Computed values

* trigonal PbVTeO₆ [P3̄1c]: HSE06 hybrid DFT calculated Eg 2.85 eV
* Na3BN2 [P21/c]: HSE06 hybrid DFT calculated Eg 2.92 eV